Experimentally, Cu (cubic, Fm-3m) at ambient pressure has a melting point of 1084.6 °C. According to DFT (PBEsol), Cu (Fm3̄m, no. 225) (at 6 GPa) has a DOS within ~0.2 eV of E_F of 0.290 states/eV per atom, an average band velocity magnitude at E_F of 11.08 10⁵ m/s and a melting temperature of 1644 K.
At the PET-OMAD-S (machine-learned potential) level, GaY2N3 (P3m1) shows a C44 of 22.89 GPa.
At the DFT-LDA level, AlC₂CuO₆ (R3̄, no. 148) shows a length of lattice vector a of 4.537 Å, a c-axis length of 14.47 Å, a mass density of 4.064 g/cm^3 and an avg. NN distance r_NN of 1.437 Å.
According to DFT (PBE), MoO₆Sr₂Ti (P4/mmm, no. 123) has an enthalpy of formation of -2.80 eV atom⁻¹.
At the DFT (r2SCAN) level, ordered PbZr₀.₅Ti₀.₅O₃ (R3m, no. 160) shows a calculated E_g^dir of 3.135 eV.
According to DFT (PBE), CrMoN₂ (P3̄m1, no. 164) (+1.2% biaxial strain in the (0001) plane) (remark: doubtful) has a length of lattice vector a of 2.830 Å, a c-axis length of 5.365 Å, a mass density of 7.850 g/cm^3, an avg. NN distance r_NN of 2.085 Å, a shortest N–neighbor distance in the first coordination shell of 2.055 Å and a first-shell N bond distance (max.) of 2.176 Å.
At the DFT-LDA level, ScSi₄Zr₃ (Imm2, no. 44) (+3% biaxial strain in the (001) plane) shows a DOS within ~0.2 eV of E_F of 0.508 states/eV per atom.
According to PET-OMAD-S (machine-learned potential), ordered Al₀.₅Ga₀.₅P (P4̄m2, no. 115) has an enthalpy of formation of -0.48 eV atom⁻¹.
At the DFT-LDA level, CaPb₂Sb₂ (P3̄m1, no. 164) shows a calculated VBM–CBM gap of 0.00 eV.
At the PBE0 level, Ag6Cr2O8BrCl (P4mm) shows a calculated E_g^dir of 2.856 eV.
Measurements on MgZn2 (phase not stated) find a band gap of 0 eV (metallic, no gap). According to DFT (PBE), C15 MgZn₂ (Fd3̄m, no. 227) (started as Fd-3m) has a calculated VBM–CBM gap of 0.00 eV.
At the DFT-LDA level, CoCu₂Ni (P4mm, no. 99) (-1.2% biaxial strain in the (001) plane) shows a DOS within ~0.2 eV of E_F of 0.758 states/eV per atom, an average band velocity magnitude at E_F of 3.360 10⁵ m/s, a spin polarisation of the electronic states near the Fermi level of -44.85 %, a largest on-site spin moment of 1.407 μ_B, an E(ε) − E(0) of 2.333 meV per atom and an average in-plane normal stress (+ tensile, − compressive) of -2.999 GPa.
According to DFT (PBE), InLa₃Si (Pm3̄m, no. 221) has an enthalpy of formation of -0.26 eV atom⁻¹.
According to rSCAN, Ga₂NbNi₉ (P4/mmm, no. 123) (remark: doubtful: it includes the strain energy of another functional's geometry) has an enthalpy of formation of -0.31 eV atom⁻¹.
As measured, HfO2 (phase not stated) has a Poisson's ratio of 0.25 (bulk value). At the PBE+D3(BJ) level, HfO2 (P63mc) shows a C33 of 31.46 GPa, a C44 of 18.65 GPa and an isotropic Poisson ratio (VRH) of 0.214.
According to DFT (PBEsol), ordered Ta₀.₂Nb₀.₈C (P6̄m2, no. 187) has an enthalpy of formation of -0.22 eV atom⁻¹.
According to DFT-LDA, KAg2Cl3 (Immm) has an atomic volume of 21.8 Å³/atom.
According to DFT (PBEsol), O3-CoNaO₂ (-1.5% uniaxial strain along [0001]) has an average transverse strain of 0.286 %.
According to DFT (r2SCAN), ordered Ga₀.₅Al₀.₅N (P3m1, no. 156) (P3m1 order with 17% unlike pairs) (remark: doubtful: it includes the strain energy of another functional's geometry) has a relative energy taking the P3m1 atomic ordering with 33% unlike-species pairs as zero of 0.113 meV per atom.
According to DFT (PBE), MoSeTe₃V (P3m1, no. 156) (remark: doubtful) has a DOS within ~0.2 eV of E_F of 0.170 states/eV per atom and a spin polarisation of the electronic states near the Fermi level of -35.70 %.
According to DFT (PBEsol), CuAl5 (P-3m1) (-4.5% uniaxial strain along [0001]) (remark: doubtful) has a DOS within ~0.4 eV of E_F of 0.337 states/eV per atom and an E(ε) − E(0) of 5.977 meV per atom.
According to hybrid DFT (HSE06), TiSnS4 (P3m1) (at 2 GPa) has a calculated E_g^dir of 1.244 eV.
According to MACE-MPA-0 (machine-learned potential), B₂MgO₆Sr₂ (C2/m, no. 12) (+1.5% biaxial strain in the (010) plane, other dimensions held) has an E(ε) − E(0) of 3.527 meV per atom and an average in-plane normal stress (+ tensile, − compressive) of 3.017 GPa.
At the PET-MAD-S 1.6 (machine-learned potential) level, HfZr3N4 (P4/mmm) (+2.4% biaxial strain in the (001) plane) shows an atomic volume of 12.5 Å³/atom.